Computed values

With r2SCAN+rVV10, averaged at 300 K, we obtain for SiPCl [R3m, #160] an average hole effective mass of 0.67 m0.